{"compound": "a single Ru adatom on one layer of pseudomorphic Pd on Ru(0001)", "method": "transition-state theory on PBEsol with r2SCAN+rVV10's prefactor", "remark": "not checked against measurements; the added element's arrangement is assumed", "hopping rate per path in the easiest direction at 25 °C [s⁻¹]": 7e+09, "hopping rate per path in the easiest direction at 100 °C [s⁻¹]": 2.2e+10, "hopping rate per path in the easiest direction at 250 °C [s⁻¹]": 7.7e+10}
{"compound": "isolated W adatom on Mo(110) under 3% biaxial tensile strain", "method": "transition-state theory on r2SCAN+rVV10", "remark": "not checked against measurements", "hopping rate per path in the easiest direction at 25 °C [s⁻¹]": 0.41, "hopping rate per path in the easiest direction at 100 °C [s⁻¹]": 140, "hopping rate per path in the easiest direction at 250 °C [s⁻¹]": 100000, "hopping rate per path in the easiest direction at 400 °C [s⁻¹]": 4e+06}
{"compound": "lone Cu ad-atom on W(110)", "method": "transition-state theory on PBEsol with r2SCAN+rVV10's prefactor", "remark": "the same calculation in r2SCAN+rVV10 missed its lab check on barriers", "hopping rate per path in the easiest direction at 25 °C [s⁻¹]": 2.3e+06, "hopping rate per path in the easiest direction at 100 °C [s⁻¹]": 3e+07, "hopping rate per path in the easiest direction at 250 °C [s⁻¹]": 5.5e+08, "hopping rate per path in the easiest direction at 400 °C [s⁻¹]": 2.8e+09}
{"compound": "single Ir adatom on Ir(111) with a 3:1 Ir:Pt mixed surface layer", "method": "transition-state theory on PBEsol with r2SCAN+rVV10's prefactor", "remark": "not checked against measurements; the added element's arrangement is assumed", "hopping rate per path in the easiest direction at 25 °C [s⁻¹]": 0.00075, "hopping rate per path in the easiest direction at 100 °C [s⁻¹]": 1.0, "hopping rate per path in the easiest direction at 250 °C [s⁻¹]": 3700, "hopping rate per path in the easiest direction at 400 °C [s⁻¹]": 340000}